DFT results

According to r²SCAN+rVV10, Y4GaGeTe2 in P2/m, #10 has a shear modulus of 27.1 GPa, a Young's modulus of 71.2 GPa, a Poisson ratio of 0.31, a density of 5.71 g/cm³, a hydrostatic bulk modulus of 63.7 GPa and a universal anisotropy index of 5.6.
According to r²SCAN, Zr4N3 in I4/mmm, #139 has a shear modulus of 86.1 GPa, a Young's modulus of 228 GPa, a Poisson ratio of 0.32, a density of 6.97 g/cm³, a hydrostatic bulk modulus of 217 GPa and a universal anisotropy index of 1.4.
According to r²SCAN, Th2S5 in Pbcn, #60 has a shear modulus of 48.7 GPa, a Young's modulus of 126 GPa, a Poisson ratio of 0.29, a density of 6.90 g/cm³, a hydrostatic bulk modulus of 101 GPa and a universal anisotropy index of 0.22. As measured, Th2S5 (Pbcn) has a density of 6.99 g/cm³ (orthorhombic, single crystal, X-ray density).
At the r²SCAN level, VCoRhGa in F-43m shows a shear modulus of 80.0 GPa, a Young's modulus of 213 GPa, a Poisson ratio of 0.33, a density of 9.12 g/cm³, a hydrostatic bulk modulus of 213 GPa and a universal anisotropy index of 2.0.
According to r²SCAN, Ba5Al5Pb in P-6m2, #187 has a shear modulus of 20.3 GPa, a Young's modulus of 50.1 GPa, a Poisson ratio of 0.23, a density of 4.74 g/cm³, a hydrostatic bulk modulus of 31.4 GPa and a universal anisotropy index of 0.04.
At the r²SCAN level, LaRu2GeN in Cmcm shows a shear modulus of 70.2 GPa, a Young's modulus of 185 GPa, a Poisson ratio of 0.32, a density of 8.72 g/cm³, a hydrostatic bulk modulus of 170 GPa and a universal anisotropy index of 0.23.
At the r²SCAN level, Ca2TeO5 in C2/c, #15 shows a shear modulus of 64.3 GPa, a Young's modulus of 164 GPa, a Poisson ratio of 0.27, a density of 4.50 g/cm³, a hydrostatic bulk modulus of 120 GPa and a universal anisotropy index of 0.59.
According to r²SCAN+rVV10, SnGeS2 in P21/m, #11 has a shear modulus of 21.9 GPa, a Young's modulus of 53.0 GPa, a Poisson ratio of 0.21, a density of 4.63 g/cm³, a hydrostatic bulk modulus of 27.5 GPa and a universal anisotropy index of 1.8.
At the r²SCAN+rVV10 level, CaC2S2O6F6 in R-3, #148 shows a shear modulus of 6.3 GPa, a Young's modulus of 15.2 GPa, a Poisson ratio of 0.21, a density of 2.28 g/cm³, a hydrostatic bulk modulus of 7.1 GPa and a universal anisotropy index of 1.4.
According to r²SCAN, PrPd2As2 in I4/mmm has a shear modulus of 40.4 GPa, a Young's modulus of 108 GPa, a Poisson ratio of 0.34, a density of 8.68 g/cm³, a hydrostatic bulk modulus of 114 GPa and a universal anisotropy index of 0.45.
According to r²SCAN, Y4Mg5Zr in P4/mmm, #123 has a shear modulus of 27.1 GPa, a Young's modulus of 68.5 GPa, a Poisson ratio of 0.26, a density of 3.55 g/cm³, a hydrostatic bulk modulus of 47.7 GPa and a universal anisotropy index of 3.2.
At the r²SCAN level, SrPtGaAl2 in I4mm, #107 shows a shear modulus of 44.7 GPa, a Young's modulus of 114 GPa, a Poisson ratio of 0.27, a density of 6.64 g/cm³, a hydrostatic bulk modulus of 81.4 GPa and a universal anisotropy index of 0.23.
According to r²SCAN, CuAgAl2 in P4/mmm has a shear modulus of 14.8 GPa, a Young's modulus of 42.4 GPa, a Poisson ratio of 0.44, a density of 6.32 g/cm³, a hydrostatic bulk modulus of 108 GPa and a universal anisotropy index of 11.
According to r²SCAN, La2Pt4Al3Ge in P-4m2, #115 has a shear modulus of 21.1 GPa, a Young's modulus of 60.0 GPa, a Poisson ratio of 0.42, a density of 10.3 g/cm³, a hydrostatic bulk modulus of 126 GPa and a universal anisotropy index of 15.
At the r²SCAN level, Zr5Zn4In in P4/mmm shows a shear modulus of 41.9 GPa, a Young's modulus of 112 GPa, a Poisson ratio of 0.33, a density of 7.24 g/cm³, a hydrostatic bulk modulus of 110 GPa and a universal anisotropy index of 2.8.
According to r²SCAN+rVV10, Sr2AlSiP in P21/m, #11 has a shear modulus of 23.8 GPa, a Young's modulus of 59.5 GPa, a Poisson ratio of 0.25, a density of 3.08 g/cm³, a hydrostatic bulk modulus of 38.6 GPa and a universal anisotropy index of 0.58.